Calculated properties

Formula, System, Functional, Remark, "Number of electrons the electrode gains from the defect, from Bader analysis"
an O vacancy in a stack of amorphous HfO2 between TiN(111) electrodes with 5.2 more O per nm², "1.6 Å from the electrode's outer plane at interface 2, at a site bonded to 3 Hf + 3 Ti, 8.6×10¹³ per cm²", HSE06, one site in one model; run without spin, 0.60